bare W(110), ordered monolayer of the phosphonic acid C11H23O3P (R-PO(OH)2 → RPO3H* + ½ H2, R = undec-10-enyl), 4.72 molecules per nm², 1 per cell
functional: optB88-vdW on rev-vdW-DF2 geometries
remark: not checked against measurements
monolayer formation energy per molecule from the uncoated substrate and the vapor (negative values favorable): -4.14 eV

clean copper (100) surface, ordered monolayer of the phosphonic acid C11H23O3P (R-PO(OH)2 → RPO3H* + ½ H2, R = undec-10-enyl), molecular coverage 3.94 nm⁻², 1 per periodic cell
functional: rev-vdW-DF2
remark: not checked against measurements
monolayer formation energy per molecule from the uncoated substrate and the vapor (negative values favorable): -2.45 eV
reaction energy per unit area relative to the uncoated surface and gas-phase molecules (negative = favorable): -9.7 eV/nm²
Φ_bare: 4.82 eV

4H-SiC(0001), with one OH on each top Si atom, ordered monolayer of the aminosilane C11H19NSi (O-H* + R-SiMe2(NMe2) → O-SiMe2R* + HNMe2, R = benzyl), 2.44 molecules per nm², 1 per cell
functional: optB88-vdW on rev-vdW-DF2 geometries
remark: not checked against measurements; on the hexagonally stacked one of this polytype's two terraces
monolayer formation energy per molecule from the uncoated substrate and the vapor (negative values favorable): -0.60 eV

clean nickel (111) surface, ordered monolayer of the alkyne C12H5F17 (R-C≡CH → RCC* + ½ H2, R = 1H,1H,2H,2H-perfluorodecyl), molecular coverage 3.21 nm⁻², 1 per periodic cell
functional: BEEF-vdW on rev-vdW-DF2 geometries
remark: not checked against measurements
monolayer formation energy per molecule from the uncoated substrate and the vapor (negative values favorable): -1.99 eV
Φ_bare: 5.28 eV

bare rutile SnO2(110), ordered monolayer of the thiol C12H23F3S (R-SH → RS* + H*, R = 12,12,12-trifluorododecyl, H* on a surface anion), 4.66 molecules per nm², 2 per cell
functional: r²SCAN+rVV10 on rev-vdW-DF2 geometries
remark: not checked against measurements; sensitive to the slab's thickness
monolayer formation energy per molecule from the uncoated substrate and the vapor (negative values favorable): -2.29 eV

clean rhodium (111) surface, ordered monolayer of the thiol C11H24OS (R-SH → RS* + ½ H2, R = 11-hydroxyundecyl), molecular coverage 4.02 nm⁻², 1 per periodic cell
functional: BEEF-vdW on rev-vdW-DF2 geometries
remark: not checked against measurements
monolayer formation energy per molecule from the uncoated substrate and the vapor (negative values favorable): -2.31 eV
Φ_bare: 5.36 eV

clean tantalum (110) surface, ordered monolayer of the thiol C12H10S (R-SH → RS* + ½ H2, R = biphenyl-4-yl), molecular coverage 5.21 nm⁻², 2 per periodic cell
functional: BEEF-vdW on rev-vdW-DF2 geometries
remark: not checked against measurements
monolayer formation energy per molecule from the uncoated substrate and the vapor (negative values favorable): -2.35 eV
Φ_bare: 5.01 eV

adsorbate-free RuAl(110), ordered monolayer of the thiol C11H25NS (R-SH → RS* + ½ H2, R = 11-aminoundecyl), molecular coverage 3.19 nm⁻², 2 per periodic cell
functional: rev-vdW-DF2
remark: not checked against measurements; r2SCAN+rVV10's magnetism here may be an artefact
monolayer formation energy per molecule from the uncoated substrate and the vapor (negative values favorable): -3.06 eV
reaction energy per unit area relative to the uncoated surface and gas-phase molecules (negative = favorable): -9.8 eV/nm²
Φ_bare: 4.97 eV